Computed values

Task: estimate the r²SCAN+U result for natrochalcite-type NaNi₂H₃S₂O₁₀.
Answer: bulk modulus B_0 69 GPa

Task: estimate the r²SCANh result for rhombohedral LuAuO₂ in R3̄m, No. 166.
Answer: calculated minimum direct band gap 3.52 eV, calculated band gap with SOC 3.23 eV, density 10.75 g/cm3 and energy relative to competing phases 47 meV per atom

Q: What does HSE give for MgNiBr4 in R-3m?
A: The calculated E_g is 3.52 eV.

Q: What does HSE give for orthorhombic GeH₄ (germane) in P2₁2₁2₁, No. 19?
A: The calculated minimum direct band gap is 7.24 eV.

Q: What does TASK give for wurtzite-derived Zn₂PN₃?
A: The calculated E_g^dir − E_g (TASK) is 0.72 eV.

Task: estimate the r²SCAN result for orthorhombic La₂Hg₃Sn₃ in Pmmm, No. 47.
Answer: density 9.54 g/cm3, energy relative to competing phases 28 meV per atom, cohesive energy 2.92 eV atom⁻¹ and electronic DOS g(E_F) 0.51 per eV per atom

Q: What does a photodiode's simulation (drift-diffusion, with HSE06's gap and carriers and r²SCAN+rVV10's spectrum) give for rhombohedral CaGeTe₂ in R3̄m, No. 166 (wavelength: 940, thickness: 800, diameter: 10, bias: 2.8, gap: HSE06, bands: hse06) (remark: for evenly absorbed light, since the calculation absorbs none)?
A: The PD bandwidth is 7.59 GHz and the saturation photocurrent per unit area is 13741.1 A/cm².

Task: estimate the HSE result for MnCr2Se2S2 in F-43m.
Answer: calculated E_g 1.50 eV

Q: What does r²SCAN give for the (101) surface plane of orthorhombic CaMg₄Zn in Pmma, No. 51?
A: The surface energy per unit area is 0.79 J m⁻².

Task: estimate the BSE on r²SCAN result for tetragonal Ba₃Hf₂O₇ in I4/mmm, No. 139.
Answer: oxygen K-edge XANES linear dichroic signal 1.23 Mb and redshift of the first oxygen K-edge peak from the conduction band onset by the Bethe-Salpeter equation 0.0 eV

Q: What does r²SCAN+D4 give for monoclinic Ge₂Te₃ in C2, No. 5?
A: The E_form is -0.04 eV atom⁻¹.

Task: estimate the r²SCAN+rVV10 result for the (102) surface plane of tetragonal SrIr₂In₂ in I4/mmm, No. 139.
Answer: E_vac − E_F 3.56 eV

Q: What does r²SCAN give for ZrTiInN in P-3m1?
A: The density is 6.97 g/cm3, the energy relative to competing phases is 27 meV per atom, the cohesive energy is 5.58 eV atom⁻¹ and the electronic DOS g(E_F) is 0.43 per eV per atom.

Q: What does Boltzmann equation in the hybrid HSE06, with As's mass set to 121.8 give for orthorhombic Ba₂ZnAs₂ in Ibam, No. 72 (temperature: 300, grain: 20, mass of: As, mass: 121.8)?
A: The coherence fraction κ_C/κ_L at 300 K (HSE06 phonon BTE, one element's mass changed) is 9.21 %, the relative contribution of four-phonon processes to the scattering of heat-carrying modes at 300 K, from the HSE06 Boltzmann transport equation with the atomic mass of one element modified is 8.1 %, the Λ_50% of κ_L accumulation (300 K, BTE, HSE06, one element's mass changed) is 15.1 nm, the a-axis lattice thermal conductivity at 300 K (BTE, HSE06, atomic mass of one element modified) is 1.23 W/m-K, the lattice thermal conductivity along the b axis at 300 K from the Boltzmann transport equation in HSE06 with the atomic mass of one element changed is 1.01 W/m-K and the κ_lat,c (300 K, BTE, HSE06, mass substitution on one element) is 1.59 W/m-K.

Task: estimate the r²SCAN+rVV10 result for tetragonal Ag₃SbSe₄ in I4̄2m, No. 121.
Answer: E_form -0.12 eV atom⁻¹

Q: What does r²SCAN give for the (221) surface plane of naquite (iron monosilicide)?
A: The surface energy per unit area is 2.26 J m⁻².

Task: estimate the r²SCAN result for Ni3CuN in Pm-3m.
Answer: E_form -0.02 eV atom⁻¹

Q: What does Boltzmann equation in the hybrid HSE06 give for tetragonal CuHg₂InSe₄ in I4̄2m, No. 121 (temperature: 300) (remark: k-mesh untested)?
A: The mean phonon thermal conductivity at 300 K from Boltzmann transport with the HSE06 hybrid functional is 1.47 W/m-K, the lattice thermal conductivity along the least conductive direction at 300 K (BTE, HSE06) is 1.17 W/m-K and the κ_ph anisotropy ratio (max/min, 300 K, HSE06-BTE) is 1.39.

Task: estimate the r²SCAN result for rhombohedral Ti₃Ni₂Zn₃ in R3̄m, No. 166.
Answer: cell volume per atom 13.8 Å³/atom

Task: estimate the DD-r²SCANH with spin-orbit coupling result for Mg2Cd2Te3Se in P-4m2.
Answer: calculated E_g 2.34 eV

Q: What does r²SCAN give for trigonal RhPd₂Be₃ in P3̄m1, No. 164?
A: The bulk modulus B_0 is 202 GPa.

Task: estimate the r²SCAN+rVV10 result for the (112̄0) surface plane of rhombohedral CsBeBr₃ in R3m, No. 160.
Answer: surface energy per unit area 0.18 J m⁻²

Q: What does the Boltzmann equation for a metal (r²SCAN, scaled by Ziman's formula, with PBEsol's spin-orbit correction) give for orthorhombic CaIrSn₂ in Cmcm, No. 63?
A: The ρ_ph(77 K) from Ziman's formula (r2SCAN, with any SOC correction) is 4.97 uOhm cm.

Q: What does r²SCAN give for the (11-22) surface of Ta6Ga5 in P63/mmc?
A: The surface energy per unit area is 2.26 J m⁻².

Q: What does r²SCAN give for monoclinic Ba₄Nb₂₅O₄₀ in P2/m, No. 10?
A: The width of the photon-energy range with indefinite permittivity is 0.00 eV, the C* is 5, the L* is 67, the a* is -2, the colour coordinate b* is 4 and the minimum principal-axis plasma energy ħω_p,min is 1.39 eV.

Task: estimate the r²SCAN result for orthorhombic Y₃PdO in Pnma, No. 62.
Answer: bulk modulus B_0 92 GPa

Task: estimate the r²SCAN result for O'3-sodium nickel oxide in C2/m, No. 12 (remark: the magnetic order is undecided).
Answer: net spin moment 0.25 μB/atom

Q: What does AMSET without the carriers' screening of phonons (r²SCAN's bands fitted to HSE06's, with spin-orbit coupling) give for cubic sodium selenoantimonate in I4̄3m, No. 217?
A: The μ_n at 600 K from AMSET is 6 cm²/(V s), the maximum n-type power factor at 600 K (AMSET) is 1.4 μW/(cm K²), the AMSET thermopower at n = 10¹⁹ cm⁻³ and T = 600 K is -305 uV/K, the peak dimensionless figure of merit for electron carriers at 600 K with an assumed phonon thermal conductivity κ_ph is 0.08, the electron drift mobility along the second-best axis at T = 600 K from AMSET is 6 cm²/(V s) and the 1/τ_POP (electrons, pure crystal, 600 K) is 396.3 per ps.

Q: What does r²SCAN+rVV10 give for rhombohedral MgCN₂ (magnesium cyanamide) in R3̄m, No. 166?
A: The frequency of the lowest-lying optic mode at the zone centre is 266 cm^-1 and the ω_max(Γ) with LO–TO splitting is 2291 cm^-1.

Task: estimate the G₀W₀@r²SCAN result for BaY2F8 in C2/m (start: r²SCAN).
Answer: G0W0-corrected r2SCAN minimum direct band gap 11.62 eV and minimum direct gap minus fundamental gap from G0W0 on top of r2SCAN 0.08 eV

Q: What does a calculation of effective masses (r²SCAN on HSE06's structure, without spin-orbit coupling) give for monoclinic GaAlO₃ in C2/m, No. 12?
A: The electron DOS mass is 0.35 m_0, the hole density-of-states effective mass is 4.79 m_0, the mean hole effective mass m_h* is 3.53 m_0, the minimum CB to CB+1 separation ΔE_min around the CBM is 2.22 eV, the electron effective mass in the lightest direction is 0.32 m_0 and the electron effective mass in the heaviest direction is 0.38 m_0.

Task: estimate the r²SCAN result for the (110) surface plane of orthorhombic VMn₂Ge₃ in Cmmm, No. 65.
Answer: surface energy per unit area 1.28 J m⁻²